At the LDA level, magnesium cadmium zinc oxide (MgCdZn2O4) [Pmm2] ((100) biaxial strain, ε = -2%) shows a volume of 12 Å^3/atom.
At the PBEsol level, InAlPAs [Pmm2] (using the InGaPAs cell parameters) shows an avg. NN distance rNN of 2.448 Å and an avg. NN distance at the Al site (4 neighbors) of 2.427 Å.
At the PBEsol level, 2H-SiGe shows a volume of 22 Å^3/atom.
According to SevenNet-0 (machine-learned potential), InSn [C222] has a volume of 29 Å^3/atom.
According to PBEsol, hafnium titanium zirconium oxide (HfTiZr2O8) [P-42m] (uniaxial [001] strain of +1.5%) (remark: doubtful) has an electron effective mass m* of 2.24 m_e.
At the PBE level, the Mn-Co-Pd-Ni compound MnCoPd3Ni3 [P4mm] (uniaxial [001] strain of +2%) shows a volume of 13 Å^3/atom.
At the PBE level, barium zirconium lead oxide (Ba2ZrPbO6) [P4/mmm] (using the Ba2ZrTiO6 cell parameters) shows a calculated Eg of 1.0 eV.
According to PBE+D3(BJ), Ga2SeS [P-3m1] has a calculated Eg of 1.2 eV.